Simulation summary

[DFT-PBEsol] tetragonal intermetallic MnCo2Pt [P4/mmm, #123]: C12 = 186.4 GPa, C13 = 144.0 GPa, C33 = 247.8 GPa, C44 = 195.7 GPa, maximum spin magnetic moment on a single atom = 2.604 μB, Poisson's ratio (Voigt–Reuss–Hill average) = 0.228